DFT results

CH₂CH(CH)O adsorbed on the Rh(100) surface
functional: rev-vdW-DF2
shortest C–Rh bond length between adsorbate and surface: 1.99 Å
shortest O–Rh bond length between adsorbate and surface: 2.04 Å
length of the longest C-H bond within the adsorbed species: 1.11 Å
longest C-C bond length in the adsorbate: 1.52 Å
C–O bond length in the adsorbate: 1.47 Å